Calculated properties

[HSE06 (partly with r²SCAN force constants) + T-matrix and Boltzmann transport] diamond cubic Si (Fd-3m), interstitial Cu, charge +1, no free-carrier scattering, 1e20 defects/cm³ (remark: the same calculation in r2SCAN missed its lab check on dopants that give free carriers): lattice thermal conductivity reduction at room temperature = 51 %, defect contribution to the thermal resistivity at room temperature = 5.9 m K/kW
[r²SCAN + T-matrix and Boltzmann transport] ZB gallium arsenide, substitutional C on the Ga site, 1E20 defects/cc, defect charge -1, free-carrier scattering off (remark: this method missed its lab check on dopants that give free carriers; the defect's scattering is probably a little low): lattice thermal conductivity reduction at room temperature = 49 %, defect contribution to the thermal resistivity at room temperature = 23 m K/kW
[HSE06 (partly with r²SCAN force constants) + T-matrix and Boltzmann transport] diamond (carbon), substitutional W dopant, 1×10^20 uncharged defects per cm³, each with 2 unpaired electrons (remark: the same calculation in r2SCAN missed its lab check; leaves out scattering by the defect's spin or reorientation; from a small supercell, whose images affect the defect strongly): lattice thermal conductivity reduction at room temperature = 84 %, defect contribution to the thermal resistivity at room temperature = 1.9 m K/kW
[HSE06 (partly with r²SCAN force constants) + T-matrix and Boltzmann transport] ZnInGaO4 (R3m), Y on Zn's site, ordered model, charge +1, no free-carrier scattering, 1e20 defects/cm³, averaged over directions (remark: the same calculation in r2SCAN missed its lab check on dopants that give free carriers; the defect's scattering is probably a little low; the real, disordered material conducts heat much less well; probably a little high, from the phonon mesh): lattice thermal conductivity reduction at room temperature = 17 %, defect contribution to the thermal resistivity at room temperature = 7.8 m K/kW
[r²SCAN + T-matrix and Boltzmann transport] monoclinic hafnium oxide, substitutional Mo on the Hf site, defects of charge +2 at 1×10²⁰ cm⁻³, no scattering by free electrons or holes, mean over crystal directions (remark: this method missed its lab check on dopants that give free carriers; the defect's scattering is probably a little low; the host's anharmonic force constants fit less well than usual): lattice thermal conductivity reduction at room temperature = 11 %, defect contribution to the thermal resistivity at room temperature = 9.1 m K/kW
[PBEsol (partly with r²SCAN force constants) + T-matrix and Boltzmann transport] cubic BAs (F-43m), Sn on As's site, charge -1, no free-carrier scattering, 1e20 defects/cm³ (remark: the same calculation in r2SCAN missed its lab check on dopants that give free carriers): lattice thermal conductivity reduction at room temperature = 85 %, defect contribution to the thermal resistivity at room temperature = 4.4 m K/kW
[r²SCAN + T-matrix and Boltzmann transport] β-silicon nitride, substitutional Ge on the Si site, direction-averaged, at a neutral defect density of 1e20 cm^-3 (remark: this method missed its lab check; this method makes the pure crystal's conductivity far too high; a defect's relative effect may be much too large): lattice thermal conductivity reduction at room temperature = 48 %
[PBEsol (partly with r²SCAN force constants) + T-matrix and Boltzmann transport] bixbyite indium oxide (Ia-3, No. 206), substitutional W on the In site, C2 site of the In sublattice, net charge +3, 1x10^20 defects per cm^3, ignoring scattering by free electrons and holes (remark: the same calculation in r2SCAN missed its lab check on dopants that give free carriers; the defect's scattering is probably a little low): lattice thermal conductivity reduction at room temperature = 21 %, defect contribution to the thermal resistivity at room temperature = 21 m K/kW
[HSE06 (partly with r²SCAN force constants) + T-matrix and Boltzmann transport] 4H-silicon carbide, substitutional Co on the Si site, 4H phase, 1×10²⁰ defects/cm³ on Si h sites, -2 charge state, spin moment 3 μB each, excluding scattering by free carriers, isotropic average (remark: the same calculation in r2SCAN missed its lab check on dopants that give free carriers; the defect's scattering is probably a little low; leaves out scattering by the defect's spin or reorientation; from a small supercell, whose images affect the defect strongly): lattice thermal conductivity reduction at room temperature = 52 %, defect contribution to the thermal resistivity at room temperature = 2.3 m K/kW
[r²SCAN + T-matrix and Boltzmann transport] zinc-blende indium phosphide, substitutional Ru on the In site, 1E20 defects/cc, defect charge +1, free-carrier scattering off (remark: this method missed its lab check on dopants that give free carriers; the defect's scattering is probably a little low): lattice thermal conductivity reduction at room temperature = 47 %, defect contribution to the thermal resistivity at room temperature = 14 m K/kW
[PBEsol (partly with r²SCAN force constants) + T-matrix and Boltzmann transport] zinc-blende GeSi (F-43m, No. 216), Al in an interstitial position, ordered cell, defect charge +1, defect density 1e20 cm⁻³, scattering by free carriers not included (remark: the same calculation in r2SCAN missed its lab check on dopants that give free carriers; from a small supercell, whose images affect the defect strongly; the real, disordered material conducts heat much less well): lattice thermal conductivity reduction at room temperature = 43 %, defect contribution to the thermal resistivity at room temperature = 7.0 m K/kW
[r²SCAN + T-matrix and Boltzmann transport] zinc-blende boron phosphide, substitutional Hf on the B site, charge state +1, off-center Hf, free-carrier scattering neglected, defect concentration 1×10²⁰ cm⁻³ (remark: this method missed its lab check on dopants that give free carriers): lattice thermal conductivity reduction at room temperature = 80 %, defect contribution to the thermal resistivity at room temperature = 8.2 m K/kW
[r²SCAN + T-matrix and Boltzmann transport] diamond-cubic Ge (Fd-3m), O on Ge's site, charge -1, 1 unpaired electron, O relaxed off the site, like an interstitial beside a vacancy, no free-carrier scattering, 1e20 defects/cm³ (remark: this method missed its lab check on dopants that give free carriers; leaves out scattering by the defect's spin or reorientation; rough, as an atom is too loosely held to be harmonic): lattice thermal conductivity reduction at room temperature = 63 %, defect contribution to the thermal resistivity at room temperature = 28 m K/kW
[HSE06 (partly with r²SCAN force constants) + T-matrix and Boltzmann transport] 2H-aluminum nitride, substitutional P on the N site, direction-averaged, at a neutral defect density of 1e20 cm^-3 (remark: the same calculation in r2SCAN missed its lab check): lattice thermal conductivity reduction at room temperature = 46 %, defect contribution to the thermal resistivity at room temperature = 2.5 m K/kW
[r²SCAN + T-matrix and Boltzmann transport] zinc-blende aluminum antimonide, substitutional B on the Sb site, 1E20 defects/cc, defect charge -2, free-carrier scattering off (remark: this method missed its lab check on dopants that give free carriers; the defect's scattering is probably a little low): lattice thermal conductivity reduction at room temperature = 59 %, defect contribution to the thermal resistivity at room temperature = 23 m K/kW
[HSE06 (partly with r²SCAN force constants) + T-matrix and Boltzmann transport] bromellite (beryllium oxide), substitutional Li on the Be site, defects of charge -1 at 1×10²⁰ cm⁻³, no scattering by free electrons or holes, mean over crystal directions (remark: the same calculation in r2SCAN missed its lab check on dopants that give free carriers; the defect's scattering is probably a little low): lattice thermal conductivity reduction at room temperature = 35 %, defect contribution to the thermal resistivity at room temperature = 1.4 m K/kW
[PBEsol (partly with r²SCAN force constants) + T-matrix and Boltzmann transport] zinc-blende aluminum arsenide, substitutional P on the Al site, 1E20 defects/cc, defect charge +2, free-carrier scattering off (remark: the same calculation in r2SCAN missed its lab check on dopants that give free carriers; the defect's scattering is probably a little low): lattice thermal conductivity reduction at room temperature = 34 %, defect contribution to the thermal resistivity at room temperature = 7.4 m K/kW
[r²SCAN + T-matrix and Boltzmann transport] α-alumina (R-3c, No. 167), substitutional C on the Al site, uncharged, unpaired electrons: 1, C shifted off its ideal site, 1E20 defects per cm³, mean over directions (remark: this method missed its lab check; leaves out scattering by the defect's spin or reorientation): lattice thermal conductivity reduction at room temperature = 16 %, defect contribution to the thermal resistivity at room temperature = 4.8 m K/kW
[PBEsol (partly with r²SCAN force constants) + T-matrix and Boltzmann transport] cubic indium arsenide (F-43m, No. 216), substitutional Te on the As site, 1E20 defects/cc, defect charge +1, free-carrier scattering off (remark: the same calculation in r2SCAN missed its lab check on dopants that give free carriers; the defect's scattering is probably a little low; the host's gap nearly or wholly closes in this functional): lattice thermal conductivity reduction at room temperature = 26 %, defect contribution to the thermal resistivity at room temperature = 17 m K/kW
[HSE06 (partly with r²SCAN force constants) + T-matrix and Boltzmann transport] β-gallium oxide, substitutional Na on the Ga site, 1×10²⁰ defects per cm³ on octahedral gallium sites, each of charge -2, ignoring scattering by free electrons and holes, mean over crystal directions (remark: the same calculation in r2SCAN missed its lab check on dopants that give free carriers; the defect's scattering is probably a little low; probably a little high, from the phonon mesh): lattice thermal conductivity reduction at room temperature = 10 %, defect contribution to the thermal resistivity at room temperature = 7.2 m K/kW
[r²SCAN + T-matrix and Boltzmann transport] tetragonal rutile tin dioxide, substitutional Ga on the Sn site, defects of charge -1 at 1×10²⁰ cm⁻³, no scattering by free electrons or holes, mean over crystal directions (remark: this method missed its lab check on dopants that give free carriers; the defect's scattering is probably a little low): lattice thermal conductivity reduction at room temperature = 8.2 %, defect contribution to the thermal resistivity at room temperature = 1.9 m K/kW
[PBEsol (partly with r²SCAN force constants) + T-matrix and Boltzmann transport] wurtzite zinc oxide (P6_3mc, No. 186), substitutional F on the O site, defects of charge +1 at 1×10²⁰ cm⁻³, no scattering by free electrons or holes, mean over crystal directions (remark: the same calculation in r2SCAN missed its lab check on dopants that give free carriers; the defect's scattering is probably a little low): lattice thermal conductivity reduction at room temperature = 16 %, defect contribution to the thermal resistivity at room temperature = 4.2 m K/kW
[PBEsol (partly with r²SCAN force constants) + T-matrix and Boltzmann transport] monoclinic zirconia (P2_1/c, No. 14), substitutional In on the Zr site, defects of charge -1 at 1×10²⁰ cm⁻³, no scattering by free electrons or holes, mean over crystal directions (remark: the same calculation in r2SCAN missed its lab check on dopants that give free carriers; the defect's scattering is probably a little low; the host's anharmonic force constants fit less well than usual): lattice thermal conductivity reduction at room temperature = 6.4 %, defect contribution to the thermal resistivity at room temperature = 6.4 m K/kW